First-principles data

crystal, case, method, result
wurtz-kesterite Li2CoSnS4, "Co-site Bi, site fraction 1/4", HSE, lattice parameter a 6.524 Å; cell length b 6.898 Å; unit cell dimension c 10.34 Å; average distance from the impurity site to the 4 nearest atoms 2.675 Å; ΔV_atom/V_atom 3.865 %
rock-salt ScS, "Sc-site As, site fraction 1/16", r²SCAN, energy of substitution 6.6 eV